Simulation summary

r2SCAN gives the (011) surface plane of orthorhombic Al$_4$Ir$_3$Mn [Pmmm, no. 47] (half a layer of MnAl termination above IrAl) a work function of 4.13 eV. HSE06 gives the (101) surface plane of orthorhombic BaCuLaSe$_3$ [Pnma, no. 62] (Cu termination above half a layer of Se and Se, from the bulk band edges) an electron affinity of 3.95 eV.